Calculated properties

At the PBE level, HfV$_2$O$_6$ (#21) (ferromagnetic (110) planes stacked antiferromagnetically) shows a magnetic moment of 0.00 μB/atom.
According to MACE-MPA-0 (machine-learned potential), Pt$_2$CuAl (#123) (+1.2% [001] uniaxial strain) has a lowest optical phonon at the zone centre (negative if imaginary) of 97.48 cm⁻¹.
At the SevenNet-0 (machine-learned potential) level, rock-salt scandium monobismuthide shows a shear modulus (Hill average) of 16.18 GPa, a Young's modulus (Hill average) of 44.03 GPa, an elastic constant C11 of 117.6 GPa, an elastic constant C12 of 20.45 GPa, an elastic constant C44 of 6.04 GPa and a Poisson's ratio (Hill average) of 0.361.
According to LDA, Sr$_2$HfSnO$_6$ (#83) (remark: doubtful: it includes the strain energy of another functional's geometry) has a formation energy of -3.14 eV/atom.